Calculated properties

## aqueous [Pt(C3H2O4)(OH)(H2O)]⁻, square planar, singlet, ligand bound by 2 carboxyl O; ligand, in any protonation state: malonate
B3LYP-D4/C-PCM with 12 explicit outer waters results
mean bond length from Pt to the ligand's carboxyl O: 2.029 Å
mean bond length from Pt to hydroxide: 2.018 Å
mean bond length from Pt to water: 2.065 Å
number of hydrogen bonds donated to the outer waters: 3
number of hydrogen bonds accepted from the outer waters: 7